Computed values

At the harmonic transition-state theory on RPBE//rev-vdW-DF2 level, the reaction MoO2(acac)2* → MoO2(acac)* + acac* on Mo(321) precovered with 5.4 CH3 per nm² (1.67 nm² cell, acac: acetylacetonate) (remark: the layer rearranges into a higher form than its reference, and a lower one may exist; the barrier may be far too high, as the path may not begin at the reactant's lowest pose; the search may have missed a lower arrangement of the layer; DFT didn't follow the whole path; may be too fast, as any rise to the separated fragments isn't counted) shows a log10 of the forward rate constant in s⁻¹ at 200 °C of 1.4, a log10 of the forward rate constant in s⁻¹ at 300 °C of 3.5 and a log10 of the forward rate constant in s⁻¹ at 400 °C of 4.9.

According to harmonic transition-state theory on RPBE//rev-vdW-DF2, the reaction Ru(cymene)(tmm)* → Ru(cymene)* + tmm* on Ru(0001) precovered with 3.8 NH per nm² (1.59 nm² cell, cymene: p-cymene, tmm: trimethylenemethane) (remark: the path may rise further; only an estimate, as no saddle converged; may be too fast, as any rise to the separated fragments isn't counted; the reactant is unbound in this method, so this means little) has a log10 of the forward rate constant in s⁻¹ at 200 °C of 4.1, a log10 of the forward rate constant in s⁻¹ at 300 °C of 5.7 and a log10 of the forward rate constant in s⁻¹ at 400 °C of 6.8.

At the harmonic transition-state theory on RPBE//rev-vdW-DF2 level, the elementary step Al(Me-amd)(CH3)2* → Al(CH3)2* + Me-amd* on the Al-terminated NiAl(100) surface (Me-amd: N,N'-dimethylacetamidinate) (remark: the barrier may be far too high, as the path may not begin at the reactant's lowest pose) shows a log10 of the forward rate constant in s⁻¹ at 200 °C of 10.5, a log10 of the forward rate constant in s⁻¹ at 300 °C of 11.2, a log10 of the forward rate constant in s⁻¹ at 400 °C of 11.6, a common logarithm of the rate constant of the back reaction in s⁻¹ per site, at 300 °C and unit coverages of 7.4 and a log10 γ at 300 °C, γ = reaction probability per gas-surface collision of -2.0.

At the harmonic transition-state theory on rev-vdW-DF2 level, the reaction cyclo[CCHCHCHCH]* → CHCHCHCHC* on Si/Ti-terminated C54-TiSi2(131) (axes a < b < c) (remark: this method missed its lab check on barriers) shows a log10 of the forward rate constant in s⁻¹ at 200 °C of -3.7, a log10 of the forward rate constant in s⁻¹ at 300 °C of -0.7, a log10 of the forward rate constant in s⁻¹ at 400 °C of 1.5 and a log10 of the reverse rate constant in s⁻¹ at 300 °C of 3.1.

According to harmonic transition-state theory on RPBE//rev-vdW-DF2, bond scission in HfF2* yielding HfF* + F* on Si-terminated HfSi(210) (axes chosen so that b < c < a) (remark: the barrier may be too low, as DFT didn't follow the whole path) has a log10 of the forward rate constant in s⁻¹ at 200 °C of -1.3, a log10 of the forward rate constant in s⁻¹ at 300 °C of 1.3, a log10 of the forward rate constant in s⁻¹ at 400 °C of 3.1 and a common logarithm of the rate constant of the back reaction in s⁻¹ per site, at 300 °C and unit coverages of 5.6.

According to harmonic transition-state theory on RPBE//rev-vdW-DF2, Rh(acac)3(ads) → Rh(CH3C(O)CHC(CH2)O)(acac)2(ads) + H(ads) on NH-precovered Rh(211) (5.6 NH/nm²) (1.78 nm² cell, acac: acetylacetonate) (remark: may be too fast, as any rise to the separated fragments isn't counted; the reactant is unbound in this method, so this means little) has a log10 of the forward rate constant in s⁻¹ at 200 °C of -1.5, a log10 of the forward rate constant in s⁻¹ at 300 °C of 0.8 and a log10 of the forward rate constant in s⁻¹ at 400 °C of 2.5.

According to harmonic transition-state theory on optB88-vdW//rev-vdW-DF2, the reaction Ir(hfac)(CO)2* → Ir(hfac)(CO)* + CO* on Ir(211) precovered with 4.4 Al per nm² (1.82 nm² cell, hfac: hexafluoroacetylacetonate) (remark: the same calculation in rev-vdW-DF2 missed its lab check on clean surfaces' barriers; it may split as it lands; may be too fast, as any rise to the separated fragments isn't counted) has a log10 of the forward rate constant in s⁻¹ at 200 °C of 9.8, a log10 of the forward rate constant in s⁻¹ at 300 °C of 10.4 and a log10 of the forward rate constant in s⁻¹ at 400 °C of 10.9.

According to harmonic transition-state theory on RPBE//rev-vdW-DF2, the reaction Al(C2H5)2* + RuCl4* → Al(C2H5)2Cl* + RuCl3* on Al/Ru-terminated RuAl(110) has a log10 of the site-normalized forward rate constant in s⁻¹ at unit coverages, 200 °C of 3.7, a log10 of the site-normalized forward rate constant in s⁻¹ at unit coverages, 300 °C of 5.3, a log10 of the site-normalized forward rate constant in s⁻¹ at unit coverages, 400 °C of 6.4 and a common logarithm of the rate constant of the back reaction in s⁻¹ per site, at 300 °C and unit coverages of 9.5.